Simulation summary

With GGA-PBEsol, we obtain for Al1 Ga3 N4 (Cc) an energy relative to the Cm order with 42% unlike pairs of -0.622 meV/atom. Calculations on GaAl3As4 (Cc) with PET-OMAD-S (machine-learned potential) yield an energy relative to the Cm order with 42% unlike pairs of 0.001 meV/atom. Calculations on S1 Se3 Zn4 (Pm) with r2SCAN meta-GGA yield an energy relative to the Cm order with 42% unlike pairs of 1.996 meV/atom. Calculations on Al1 In3 Sb4 (Cm) (Cm order with 33% unlike pairs) with PBE0 (remark: doubtful: it includes the strain energy of another functional's geometry) yield an energy relative to the Cm order with 42% unlike pairs of 0.797 meV/atom. Calculations on Cd4SeTe3 (Cc) with bond-order (force field) yield an energy relative to the Cm order with 42% unlike pairs of -1.023 meV/atom. Calculations on BeZn3Te4 (Pm) with MACE-MPA-0 (machine-learned potential) yield an energy relative to the Cm order with 42% unlike pairs of 5.749 meV/atom. Calculations on Ga1 In3 N4 (Cc) with GGA-PBEsol (remark: doubtful: it relaxed to a cell whose proportions differ from the given one's by over 8%) yield an energy relative to the Cm order with 42% unlike pairs of -7.123 meV/atom. With GGA-PBE, we obtain for As1 In4 P3 (Cc) an energy relative to the Cm order with 42% unlike pairs of -0.555 meV/atom.